## chlorine substituting for oxygen in amorphous indium gallium zinc oxide (In:Ga:Zn = 3:2:1), mean over sites
HISS results
remark: a learned potential made the glass; not checked against measurements; a lower hop is often missed; one hop doesn't show how mobile it is; the sites that gave a value needn't be typical
minimum E_a for a single Cl hop (q = +1): 1.98 eV

## rhodium silicide (space group Pnma), substitutional gold impurity at the silicon site (Au(Si))
optB86b-vdW on r2SCAN geometries results
remark: not checked against measurements
heat of solution of gold (references: bulk Au and bulk Si): 3.15 eV

## an extra Au atom in amorphous HfO2, charge 0, mean over cells' lowest sites
r2SCAN meta-GGA results
remark: this method missed its lab check; a learned potential made the glass
d_min(Au–X), X = any neighbouring atom: 2.40 Å

## one Ca atom on a free-standing octahedral (1T) SnS₂ monolayer missing one S atom from the upper face and a nearest S atom from the lower face
rev-vdW-DF2 on r2SCAN+rVV10 geometries results
remark: the same calculation in r2SCAN+rVV10 missed its lab check; may not be converged
energy at the penetration transition state, referenced to the free atom: -2.36 eV
relative energy of the pass-through transition state (zero: adatom on pristine sheet): 1.55 eV

## diamond(111) surface whose top C atoms each carry one H, ordered monolayer of the alkyne C10H18 (C-H* + R-C≡CH → C-CH=CHR*, R = octyl), 4.56 molecules per nm², 1 per cell
r2SCAN+rVV10 on rev-vdW-DF2 geometries results
remark: this kind of calculation missed its lab check; such changes were mostly too negative
vacuum level shift ΔE_vac on coating, excluding band bending: -0.45 eV

## cubic gallium phosphide, cadmium-nitrogen pair (Cd(Ga)–N(P)), charge -1, C3v symmetry, local vibrational mode: the highest of 2, 2-fold degenerate
r2SCAN meta-GGA results
isotopic shift in harmonic frequency on replacing the defect's ¹⁴N with ¹⁵N: -16.9 cm-1

## missing Ge atom close to the HfO₂/Ge(001) heterointerface, 1.8 Å into the Ge from interface 1, the upper (001) face of Ge against HfO2, at a site bonded to 4 Ge, Fermi level at the VBM of Ge, against Ge
r2SCAN meta-GGA results
remark: one site in one model; includes a wider rearrangement of the stack; not converged with the cell's size; not checked against measurements
E^f (q = +1): -0.76 eV
E^f (q = 0): 0.72 eV
E^f (q = -1): 0.22 eV
E^f (q = -2): 0.80 eV
E^f (q = -3): 2.47 eV
E^f (q = -4): 3.39 eV

## zircon (ZrSiO₄), substitutional yttrium impurity at the zirconium site (Y(Zr)), net spin 2 μB at charge +1 and 1 μB at charge 0
DD-r2SCAN results
(+/0) defect level above the top of the valence band: 0.72 eV
(+/0) defect level below the bottom of the conduction band: 6.96 eV

## reaction Al(N(CH3)2)* + H* → Al* + HN(CH3)2* on Al-terminated D023-ZrAl3(110)
RPBE//rev-vdW-DF2 results
remark: the saddle is only one stage's, and another may be higher; DFT didn't follow the whole path
activation energy relative to the separately adsorbed reactants: 1.44 eV

## α-arsenic triselenide, substitutional barium impurity at the arsenic site (Ba(As)), on the 4e site with 3 Se neighbours at a mean 2.42 Å
r2SCAN+rVV10 with HSE06 band edges results
remark: this method missed its lab check
(+/−) defect level above the top of the valence band: 0.84 eV
(+/−) defect level below the bottom of the conduction band: 1.15 eV

## the reaction SiHBr3* → SiBr3* + H* on Si/Ti-terminated C54-TiSi2(131) (axes a < b < c)
rev-vdW-DF2 results
remark: this method missed its lab check; it probably has a faster way to split
transition-state energy relative to the adsorbed reactant: 0.05 eV
transition-state energy relative to the gas-phase reactant: -1.17 eV

## a-In-Zn-O (cation ratio In:Zn = 1:5), O atom (bonded to 4 Zn; 3.05 Å from the defect) at an O vacancy (charge 0; the missing O was bonded to 4 Zn; nearest metals Zn at 1.6 Å, Zn at 1.8 Å, Zn at 1.8 Å, Zn at 2.2 Å and Zn at 2.7 Å)
r2SCAN meta-GGA results
remark: not checked against measurements; a learned potential made the glass; it may ionize in a larger cell; with the core hole its sign may differ
ΔE_B(O 1s, initial state) with respect to the pristine-film O average: 0.07 eV
O 1s BE shift (initial state only, same atom, defective minus pristine): 0.10 eV